{"formula": "TlLaGeSe4", "sg": "Pbca, #61", "case": "Se vacancy, on the 8c site with fractional coordinates (0.09, 0.66, 0.7)", "xc": "DD-RSH-CAM", "remark": "further charges may be stable", "transition level (2+/0) above E_v [eV]": 0.73, "transition level (2+/0) below E_c [eV]": 1.49}
{"formula": "clinopyroxene ZnSiO3", "sg": "C2/c, #15", "case": "Si antisite on the Zn site, Wyckoff 4e, x = 0, y = 0.77, z = 0.25", "xc": "r2SCAN with HSE06 band edges", "remark": "further charges may be stable", "double donor level (2+/+) above E_v [eV]": 4.69, "double donor level (2+/+) below E_c [eV]": 0.86, "donor level (+/0) above E_v [eV]": 4.69, "donor level (+/0) below E_c [eV]": 0.85}
{"formula": "In2Se2S", "sg": "C2/m, #12", "case": "S antisite on the In site, 4i position, fractional coordinates 0.12, 0, 0.44", "xc": "DD-RSH-CAM", "remark": "The perfect crystal gains by a distortion that a defect or a carrier set off in another calculation, so it is probably unstable at 0 K, and these numbers are for the undistorted form", "donor level (+/0) above E_v [eV]": 1.22, "donor level (+/0) below E_c [eV]": 1.14, "acceptor level (0/-) above E_v [eV]": 1.26, "acceptor level (0/-) below E_c [eV]": 1.10}
{"formula": "CuGaTeS", "sg": "Cc, #9", "case": "Te vacancy", "xc": "DFT-HSE06", "remark": "further charges may be stable", "transition level (2+/0) above E_v [eV]": 0.24, "transition level (2+/0) below E_c [eV]": 1.39, "transition level (0/2-) above E_v [eV]": 1.22, "transition level (0/2-) below E_c [eV]": 0.41}
{"formula": "Ge7Si25", "sg": "P1, #1", "case": "As substitutional on Ge, Wyckoff position 1a (1.0, 0.99, 0.25)", "xc": "DFT-HSE06", "donor level (+/0) above E_v [eV]": 1.04, "donor level (+/0) below E_c [eV]": 0.03}
{"formula": "Ca2(Se2O5)(SeO3)", "sg": "P-1, #2", "case": "O self-interstitial", "xc": "DFT-HSE06", "remark": "further charges may be stable", "transition level (0/2-) above E_v [eV]": 2.86, "transition level (0/2-) below E_c [eV]": 2.06}
{"formula": "AgInGeTe4", "sg": "I-4", "case": "F on Te's site", "xc": "r2SCAN+rVV10 with HSE06 band edges", "transition level (+/-) above E_v [eV]": 0.55, "transition level (+/-) below E_c [eV]": 0.80}
{"formula": "beta-SrNH", "case": "C substitutional on N", "xc": "DFT-HSE06", "triple donor level (3+/2+) above E_v [eV]": 0.92, "triple donor level (3+/2+) below E_c [eV]": 2.25, "acceptor level (0/-) above E_v [eV]": 1.67, "acceptor level (0/-) below E_c [eV]": 1.50}
{"formula": "Zr3O3N2", "sg": "Cmcm, #63", "case": "Zr self-interstitial", "xc": "r2SCAN with HSE06 band edges", "remark": "further charges may be stable", "donor level (+/0) above E_v [eV]": 3.18, "donor level (+/0) below E_c [eV]": 0.90}
{"formula": "1T-SnSe2", "sg": "P-3m1", "case": "Nb on Sn's site", "xc": "DFT-HSE06", "donor level (+/0) above E_v [eV]": 0.65, "donor level (+/0) below E_c [eV]": 0.65}
{"formula": "Sr2GeO4", "sg": "Fddd", "case": "N on O's site", "xc": "r2SCAN with HSE06 band edges", "donor level (+/0) above E_v [eV]": 1.25, "donor level (+/0) below E_c [eV]": 3.98, "acceptor level (0/-) above E_v [eV]": 2.92, "acceptor level (0/-) below E_c [eV]": 2.31}
{"formula": "wurtzite GaN", "sg": "P63mc, #186", "case": "F at an interstitial site complexed with a Zn substitutional on Ga", "xc": "DFT-HSE06", "remark": "Zn_Ga–F_i(+1) can rearrange into a lower defect; Zn_Ga–F_i can rearrange into a lower defect", "donor level (+/0) above E_v [eV]": 0.03, "donor level (+/0) below E_c [eV]": 3.17}